formula  case  method  remark  log10 of the backward rate constant in site⁻¹ s⁻¹ at 300 °C and unit coverages
HCOOH(ads) → COOH(ads) + H(ads) on Mo(110) at a Cl precoverage of 5.3 nm⁻²  surface cell area 1.12 nm²  harmonic transition-state theory on RPBE//rev-vdW-DF2  the barrier may be too high, as the path starts above the reactants' lowest state; the layer rearranges into a higher form than its reference, and a lower one may exist  6.4
decomposition of chemisorbed or physisorbed AlH3F to surface-bound AlH3 and F on Al/Ir-terminated IrAl(110)  -  harmonic transition-state theory on r2SCAN+rVV10//rev-vdW-DF2  the same calculation in rev-vdW-DF2 missed its lab check on barriers; a bond is so stretched that an adsorbate may be little more than its pieces  12.0
SiHI3* decomposition to SiI3* + H* on the Si termination of C49-TiSi2(021) in the a < c < b cell setting  -  harmonic transition-state theory on r2SCAN+rVV10//rev-vdW-DF2  the same calculation in rev-vdW-DF2 missed its lab check on barriers; the surface itself rearranges; an adsorbate has partly split  1.8
dissociation of adsorbed SiH2F into SiHF* and H* on Si-terminated NbSi2(10-12)  -  harmonic transition-state theory on optB88-vdW//rev-vdW-DF2  the same calculation in rev-vdW-DF2 missed its lab check on barriers; the surface itself rearranges; further bonds break past the saddle  7.6
reaction Ru(cymene)(chd)* → Ru(cyclo[C(C(CH3)2)CHCHC(CH3)CHCH])(chd)* + H* on Ru(0001)  chd: 1,3-cyclohexadiene, cymene: p-cymene  harmonic transition-state theory on RPBE//rev-vdW-DF2  a bond is so stretched that an adsorbate may be little more than its pieces  -2.3
the reaction MoH2Cp2* → MoHCp2* + H* on Si-terminated hexagonal MoSi2(10-11)  -  harmonic transition-state theory on optB88-vdW//rev-vdW-DF2  the same calculation in rev-vdW-DF2 missed its lab check on barriers; the surface itself rearranges  3.6
reaction AlH2* + CuCl* → AlH2Cl* + Cu* on Cu(111)  -  harmonic transition-state theory on rev-vdW-DF2  this method missed its lab check on barriers; the saddle is only one stage's, and another may be higher; DFT didn't follow the whole path  10.0
dissociation of adsorbed Al(CH3)2Cl2 into Al(CH3)2Cl* and Cl* on Al-terminated Al3Ti(110)  -  harmonic transition-state theory on optB88-vdW//rev-vdW-DF2  the same calculation in rev-vdW-DF2 missed its lab check on barriers; an adsorbate has partly split; the saddle is mainly another motion than the bond's breaking  10.3
AlH2* dissociation to AlH* + H* at the (111) surface of rhodium  -  harmonic transition-state theory on RPBE//rev-vdW-DF2  -  12.9
decomposition of chemisorbed or physisorbed SiClN(CH3)2 to surface-bound SiN(CH3)2 and Cl on Ni/Si-terminated NiSi(111)  -  harmonic transition-state theory on RPBE//rev-vdW-DF2  -  2.9
WO(OH)Cl2(ads) → WO2Cl2(ads) + H(ads) on Si-terminated tetragonal WSi2(112)  -  harmonic transition-state theory on RPBE//rev-vdW-DF2  -  -2.2
reaction TaH2Cp2* → TaH2(Cp)* + (Cp)* on Si-terminated TaSi2(10-12)  -  harmonic transition-state theory on optB88-vdW//rev-vdW-DF2  the same calculation in rev-vdW-DF2 missed its lab check on barriers; the surface itself rearranges; the barrier may be far too high, as the path may not begin at the reactant's lowest pose  -3.9
reaction chain-C6* → 2 CCC* on Al-terminated θ-CuAl2(001)  chain-C6: a chain of bare carbon atoms  harmonic transition-state theory on RPBE//rev-vdW-DF2  the surface itself rearranges; a much lower path may exist  0.3
surface reaction CH2CH* → CH2C* + H* on the Si-terminated PtSi(011) surface (axes b < a < c)  -  harmonic transition-state theory on RPBE//rev-vdW-DF2  the surface itself rearranges  3.1
CH3N_ad → CH3_ad + N_ad on Al-terminated γ-TiAl (110)  -  harmonic transition-state theory on rev-vdW-DF2  this method missed its lab check on barriers; a lower minimum than the products' lies just after the saddle  -2.3
*N(CH3)2 + *N2H4 → *HN(CH3)2 + *NH2NH on the mixed N/Ti-terminated TiN(100) surface  -  harmonic transition-state theory on r2SCAN+rVV10//rev-vdW-DF2  the same calculation in rev-vdW-DF2 missed its lab check on barriers; a lower minimum than the products' lies just after the saddle  10.9